Computed values

α-cristobalite SiO2(101) surface with 4.9 single silanol groups per nm², band of the bend of OH bonded to Si (mixed with the Si-O stretch of OH bonded to Si; motion of the slab's own bonds; 2 modes per cell) at the reacting site before the step O-H* + Mo(NtBu)2(NMe2)2 → O-Mo(NtBu)2(NMe2)* + HNMe2, simulation cell of 1.6 nm² by rev-vdW-DF2 (remark: such values missed their lab check in r2SCAN+rVV10) => ω_harm (intensity-weighted mean) 976 cm⁻¹